DFT results

transition-state theory on rev-vdW-DF2//r2SCAN+rVV10 gives the reaction O-H* + acetone → O-(acetone·H)* on amorphous HfO2 with 6.7 OH per nm² (1.19 nm² cell, gas at 10 Pa) (remark: this method missed its lab check on sticking probabilities; a lower path may exist; one patch of a glass that a learned potential made; with estimated vibrations) a lg(k/s⁻¹) for the reaction starting from the adsorbed state, 250 °C of 3.8.